Computed values

Pb₃SeSTe (space group C2/c)
functional: r2SCAN meta-GGA
formation energy referenced to the Immm phases of Pb₃S₂Te and Pb₃Se₂Te: 2.294 meV/atom

Pb6Se3STe2 (space group C2)
functional: HSE06 hybrid DFT
formation energy referenced to the Immm phases of Pb₃S₂Te and Pb₃Se₂Te: 1.284 meV/atom